First-principles data

[DFT (PBEsol)] Ni₃ZnInGa (P6̄m2, #187): formation enthalpy = -0.26 eV per atom
[DFT (r2SCAN)] ScZrP₂ (P4/mmm, #123): mean atomic volume = 18.6 Å^3/atom